First-principles data

RPBE + defect scattering theory gives a missing Sc atom adjacent to B at an interstitial site in scandium trialuminide (Pm3̄m) (remark: not checked against measurements) a residual resistivity in the dilute limit of 20.6 μΩ cm per at.%.

HSE06 + one-dimensional multiphonon theory gives Cl on C's site next to a vacancy of Si in 4H-SiC (P63mc) (on the hexagonal site of Si and the quasi-cubic site of C, net spin 1 μB at charge +2 and 2 μB at charge +1) (remark: the spin is unsure; may be a broken-symmetry spin state; other routes probably dominate; such values missed their lab check badly, and real capture can be far faster) a direct multiphonon capture cross-section at 300 K (hole capture at charge +1) of 1.8e-19 cm², a direct multiphonon capture cross-section at 150 K (hole capture at charge +1) of 2.1e-20 cm², a direct multiphonon capture cross-section at 450 K (hole capture at charge +1) of 6.3e-19 cm², a direct multiphonon capture coefficient at 300 K (hole capture at charge +1) of 1.6e-12 cm³/s and an activation energy of the capture cross-section near 300 K (hole capture at charge +1) of 0.08 eV.

ωB97X-D3(BJ) predicts that the reactant complex of the gas-phase abstraction Ir(EtCp)(CO)2 + OH → Ir(cyclo[C(CHCH3)CHCHCHCH])(CO)2 + H2O (doublet) has a C-H distance (bond that the reaction breaks) of 1.10 Å, a C-H Mayer bond order (bond that the reaction breaks) of 0.92, a O-H distance (bond that the reaction forms) of 2.35 Å and a O-H Mayer bond order (bond that the reaction forms) of 0.00.

HSE06 predicts that an Y substitutional on Hf adjacent to a Si substitutional on Hf in monoclinic hafnium(IV) oxide (P2₁/c) (charge 0, spin 1/2, about C1 symmetry, nucleus: Hf with 7 O at 2.02 to 2.32 Å, 2.12 Å from the atom with the most spin) (remark: a lower, rearranged state exists; the isotropic part lacks core polarization) has a principal ¹⁷⁷Hf hyperfine value (smallest in size) of -8.44 MHz, a principal ¹⁷⁷Hf hyperfine value (middle in size) of -10.2 MHz and a principal ¹⁷⁷Hf hyperfine value (largest in size) of -10.8 MHz.

RPBE on rescaled r²SCAN geometries gives an additional N atom in a-Ru₈₀P₂₀ (in one cell, at the highest saddle of the easiest endless path, with nearby atoms Ru 1.87, Ru 1.89, Ru 1.95, Ru 2.00 Å away, without zero-point energy) (remark: not checked against measurements; for H in metallic glasses such barriers are mostly above the measured ones; a learned potential made the glass) an activation energy of permeation (per atom, from N2 gas) of 2.06 eV and an activation energy of diffusion of 1.29 eV.

harmonic transition-state theory on rev-vdW-DF2 predicts that (CH₃)₂NNH₂* → N(CH₃)₂* + NH₂* on Ru(0001) precovered with 11.8 F atoms/nm² (1.02 nm² cell) (remark: this method missed its lab check on clean surfaces' barriers; the barrier may be too high, as the path starts above the reactants' lowest state; may be too fast, as any rise to the separated fragments isn't counted) has a log10 of the forward rate constant in s⁻¹ (200 °C) of -5.3, a log10 of the forward rate constant in s⁻¹ (300 °C) of -2.2 and a log10 of the forward rate constant in s⁻¹ (400 °C) of -0.1.

HSE06 ΔSCF gives a Ga atom (bonded to 4 O at 1.81 to 1.95 Å; 3.4 Å from the defect's centre; 3.6 Å into the amorphous InGaZnO4 from the interface) at an O vacancy with 2 N in place of 2 O beside it (charge 0; 1.0 Å into the amorphous InGaZnO4 from the interface) in a stack of a-SiO₂ on a-InGaZnO₄ (remark: atoms' shifts narrowly missed their lab check; one small model of the interface; includes a wider rearrangement of the stack) a core-level Ga 2p binding-energy shift (relative to the mean line inside the amorphous InGaZnO4 without the defect) of -0.03 eV.

rev-vdW-DF2 predicts that MoCl₄* on CH₃-precovered Mo(321), 7.2 CH₃ nm⁻² (1.11 nm² cell) (remark: the layer rearranges into a higher form than its reference, and a lower one may exist; an adsorbed state may be short-lived; the search may have missed a lower arrangement of the layer) has a net Bader charge on the adsorbate of -1.45 e, a work function change on adsorption of 1.04 eV and a highest harmonic wavenumber of the adsorbate of 293 cm-1.

r²SCAN+rVV10 gives the band of the rock of CH3 bonded to C (mixed with the rock of CH3 bonded to N; the higher in wavenumber of 2 such; 2 modes per cell) at the reacting site after the step N-H* + Hf(NEtMe)4 → N-Hf(NEtMe)3* + HNEtMe on AlN(10-10), with one NH2 on each top Al and one H on each top N (0.9 nm² cell) (remark: not checked against measurements; noisy force constants; the product may have lower forms) an infrared intensity (per cell, field normal to the surface) of 1.8 km/mol.

r²SCAN+rVV10 predicts that the reaction Se-Se + H2 → Se-H + H-Se of one molecule with one Se-Se bond in GeSe₂ in non-crystalline form (at one 2.35 Å bond picked as typical, with the attacked Se bonded to 1 Se and 1 Ge, and the leaving Se to 1 Se and 1 Ge at an angle of 94° to the bond, in the product) (remark: a learned potential made the glass) has a Bader charge of the attacked Se of -0.18 e, a Bader charge of the leaving Se of -0.16 e, a Bader charge of the molecule's attacking H of -0.03 e and a Bader charge of the transferred H of -0.02 e.

r²SCAN+rVV10 gives one N2 molecule in amorphous SnO2 (at one cell's lowest site, centred 1.36 Å from the nearest atom of the undisturbed glass, closest contact N to O 2.38 Å, at rest) (remark: a learned potential made the glass; bonds of the glass change; for the intact gas, which may also react with the glass) a Bader charge of the molecule of -0.09 e, a bond length in the molecule of 1.112 Å, a largest displacement of an atom of the glass of 1.11 Å, a strain energy of the glass of 0.78 eV and a strain energy that stays once the gas is removed of 0.04 eV.

r²SCAN + T-matrix and Boltzmann transport gives a W substitutional on Ge in zinc-blende GeSi (F4̄3m) (ordered model, charge -2, no free-carrier scattering, 1e20 defects/cm³) (remark: this method missed its lab check on dopants that give free carriers; the real, disordered material conducts heat much less well) a mean phonon-defect scattering rate from the force-constant change alone (0.5 THz) of 0.018 ns⁻¹, a mean phonon-defect scattering rate from the force-constant change alone (1 THz) of 0.28 ns⁻¹, a mean phonon-defect scattering rate from the force-constant change alone (1.5 THz) of 1.4 ns⁻¹, a mean phonon-defect scattering rate from the force-constant change alone (2 THz) of 6.1 ns⁻¹, a mean phonon-defect scattering rate from the force-constant change alone (3 THz) of 71 ns⁻¹ and a mean phonon-defect scattering rate from the force-constant change alone (4 THz) of 38 ns⁻¹.

RPBE//rev-vdW-DF2 predicts that the reaction 5 Ti(CH3)2Cp2(g) + 13 SiCl4(g) + 36 H2(g) → Ti5Si3(s) + 10 cyclo[CH(SiH3)CHCHCHCH](g) + 5 C2H4(g) + 52 HCl(g) (remark: this method missed its lab check, putting depositions too far uphill) has an electronic reaction energy of 41.94 eV, a reaction free energy with each gas at 1 bar (200 °C) of 28.53 eV, a reaction free energy with each gas at 1 bar (300 °C) of 25.83 eV and a reaction free energy with each gas at 1 bar (400 °C) of 23.18 eV.

LC-ωPBE-D3(BJ)/SMD//B3LYP-D4 gives the aqueous cleavage of the Si-N bond of the silicon-rich nitride cluster model Si(SiH₃)₃-NHSiH₃ by H₃PO₄ (3 further explicit waters, etchant at 1 mol/L, direct path with no adduct) (remark: this method missed its lab check) a Gibbs energy of the reactant complex relative to the separated reactants (25 °C) of 21.0 kJ/mol and a Gibbs energy of the product complex relative to the separated reactants (25 °C) of -26.4 kJ/mol.

rev-vdW-DF2 gives substitutional Sn at the Ru site 2.1 Å below the Al/Ru-terminated RuAl(110) surface (remark: this method missed its lab check on pure metals) a substitution energy (Sn taken from solid α-Sn, Ru returned to solid Ru) of 0.79 eV and a segregation energy (from the like site 4.2 Å deep, negative if this site is favored) of -0.60 eV.

r²SCAN ΔSCF on r²SCAN+rVV10 geometries gives a C atom (in C4H12NO3Si; bonded to 3 H and C; one of 3 alike) of the adsorbed product of the step O-SiH2(NHtBu)* + O3 → O-SiH(NHtBu)(OOOH)* (earlier: SiH2(NHtBu)2 binds at O-H and loses NHtBu as tBuNH2) on OH-terminated α-cristobalite SiO₂(101) bearing 4.9 single Si–OH groups per square nanometer (coverage 0.61 per nm²) (remark: its lab check passed, but had no case like this; the product may have lower forms) a core-level C 1s binding energy (from the vacuum level of the adsorbate-free surface, calibrated to one measured line) of 290.24 eV.

HSE06 + one-dimensional multiphonon theory predicts that a missing O atom adjacent to a C substitutional on O in beta-gallium sesquioxide (C2/m) (on the O site with 4 Ga neighbours at a mean 2.01 Å and the O site with 3 Ga neighbours at a mean 1.87 Å, net spin 1 μB at charge +3 and 0 μB at charge +2) (remark: one charge is never the lowest (negative U); the pair isn't bound at some charges; other routes probably dominate; depends on where the coupling is taken; such values missed their lab check badly, and real capture can be far faster) has a direct multiphonon capture cross-section at 300 K (electron capture at charge +3) of 1e-20 cm², a direct multiphonon capture cross-section at 150 K (electron capture at charge +3) of 1.1e-21 cm², a direct multiphonon capture cross-section at 450 K (electron capture at charge +3) of 1e-19 cm², a direct multiphonon capture coefficient at 300 K (electron capture at charge +3) of 2.3e-13 cm³/s and an activation energy of the capture cross-section near 300 K (electron capture at charge +3) of 0.13 eV.

DD-r²SCAN + one-dimensional multiphonon theory with HSE06 coupling predicts that a substitutional Sb atom adjacent to a substitutional As atom in elemental silicon (net spin 1 μB at charge +1 and 0 μB at charge 0) (remark: it has rearranged away from the named sites; the pair isn't bound at some charges; one vibration describes it poorly; from an extrapolated curve; near or past the s-wave limit, so it only shows fast capture; such values missed their lab check badly, and real capture can be far faster) has a direct multiphonon capture cross-section at 300 K (electron capture at charge +1) of 3e-12 cm².

PBEsol ΔSCF on r²SCAN+rVV10 geometries predicts that a Co atom (bonded to 7 C) of intact adsorbed CoCp(CO)2 on clean (101)-oriented anatase-type TiO₂ surface (coverage 0.86 per nm²) (remark: not checked against measurements; less sure for a transition metal in a compound) has a core-level Co 2p3/2 binding-energy shift (relative to Co bonded to 7 C in gaseous CoCp(CO)2) of -0.23 eV.

TASK predicts that interstitial H near the Al₂O₃/Al₀.₂₅Ga₀.₇₅N(0001) interface (4.8 Å into the amorphous Al2O3 from interface 1, the Ga face, (0001), of Al0.25Ga0.75N against Al2O3, bonded to 1 O at charge +1, bonded to 1 Al at charge -1) (remark: one site in one model; a metastable level in HSE06; the H stays a proton, with its electrons on the stack's own atoms; the same calculation in HSE06 missed its lab check) has a transition level above valence band of Al0.25Ga0.75N (0/-1) of 1.11 eV.

PBEsol gives Sn-doped SrZrO₃ perovskite (6 Sn replacing Zr per 8 f.u.) (one quasi-random cell, stress-free, space group P21/m, pseudocubic axes a ≤ b ≤ c) (remark: the same calculation in PBEsol on the r2SCAN+rVV10 structure missed its lab check) an optical permittivity along a of 4.47, an optical permittivity along b of 4.43 and an optical permittivity along c of 4.47.

HSE06 predicts that a Pd substitutional on Al in sapphire (aluminum(III) oxide) (charge -1, spin 1, about C3 symmetry) has a net spin on all the Al atoms of 0.00 electrons, a net spin on all the O atoms of 0.61 electrons and a net spin on all the Pd atoms of 1.39 electrons.

rev-vdW-DF2 gives Ir(C₂H₄)₂* on Ir(100) (remark: a bond is so stretched that an adsorbate may be little more than its pieces) a net Bader charge on the adsorbate of -0.03 e, a work function change on adsorption (one adsorbate per 1.19 nm²) of -1.05 eV and a highest harmonic wavenumber of the adsorbate of 3103 cm-1.

PBEsol predicts that the band of the wag of NH2 bonded to Hf and Si (the 3rd highest in wavenumber of 3 such; one mode per cell) at the reacting site before the step N-HfCl3* + N2H4 → N-HfCl2(NHNH2)* + HCl (earlier: HfCl4 binds at N-H and loses Cl as HCl) on β-Si₃N₄(0001) with 6.0 NH₂/nm² and 6.0 NH/nm² (1.5 nm² cell) (remark: not checked against measurements; less sure, as it couples to atoms that were held; rough, from few k-points) has an infrared intensity (per cell, summed over both in-plane directions) of 160 km/mol.